Task: estimate the DFT-r2SCAN result for ordered InAs₀.₇₅P₀.₂₅ [P4̄3m, no. 215].
Answer: hole Fröhlich polaron binding energy 7 meV and electron Fröhlich polaron binding energy 2 meV

Q: What does DFT-r2SCAN give for Al₂ZnGeN₄ [I4̄2m, no. 121]?
A: The hole Fröhlich polaron binding energy is 127 meV and the electron Fröhlich polaron binding energy is 57 meV.

Q: What does DFT-r2SCAN give for CuYBaS₃ [Cmcm, no. 63]?
A: The hole Fröhlich polaron binding energy is 61 meV and the electron Fröhlich polaron binding energy is 50 meV.

Q: What does DFT-r2SCAN give for SnMgSb₂ [I4̄2d, no. 122]?
A: The hole Fröhlich polaron binding energy is 3 meV and the electron Fröhlich polaron binding energy is 2 meV.

Task: estimate the DFT-r2SCAN result for YBi(PO4)2 [I-4m2].
Answer: hole Fröhlich polaron binding energy 212 meV and electron Fröhlich polaron binding energy 216 meV